{"compound": "HfPd2Cu", "space_group": "Pmmn", "method": "DFT (r2SCAN)", "ΔH_f [eV per atom]": -0.65}
{"compound": "C6 Cl2 F4", "space_group": "P21/c, No. 14", "method": "r²SCAN+D3(BJ)-ATM", "remark": "without LO-TO splitting", "ω_max(Γ) [1/cm]": 1642}
{"compound": "Hf3 O5", "space_group": "C2/c, No. 15", "method": "r²SCAN-L", "remark": "doubtful: the average over energy may be far from the value at the Fermi level itself, and can even change the other way", "DOS near E_F (about ±0.4 eV) [states/eV per atom]": 0.234}
{"compound": "N3 Ti2 Zr1", "space_group": "I4/mmm, No. 139", "system": "-1.5% uniaxial strain parallel to [110]", "method": "PBEsol+DMFT", "maximum long-time d-shell magnetic moment in the paramagnetic phase [Bohr magnetons]": 0.084, "instantaneous d-shell moment (maximum over sites) [Bohr magnetons]": 1.440, "quasiparticle mass enhancement": 1.177}
{"compound": "2H-NbS2", "space_group": "P63/mmc, No. 194", "method": "LDA+SOC", "DOS near E_F (about ±0.2 eV) [states/eV per atom]": 0.908}
{"compound": "Sc2Bi2TeSe", "space_group": "P4mm", "system": "-1% biaxial strain in the (100) plane", "method": "hybrid DFT (HSE06)", "DOS near E_F (about ±0.2 eV) [states/eV per atom]": 0.092, "E(ε) − E(0) [meV per atom]": 1.718, "average in-plane stress (σ_xx + σ_yy)/2 (tensile > 0) [GPa]": -1.014}
{"compound": "K1 Na1 O6 Ta2", "space_group": "Amm2, No. 38", "method": "DFT (PBEsol)", "lowest zone-centre optic mode frequency (negative when imaginary) [1/cm]": 40.45, "direction-averaged optical dielectric constant": 5.409, "long-wavelength index of refraction (isotropic average)": 2.326}
{"compound": "V2Pt3S4Se6", "space_group": "P3m1", "system": "-0.75% biaxial strain in the (0001) plane", "method": "HSE06+D3(BJ)", "net spin moment [μB/atom]": 0.14}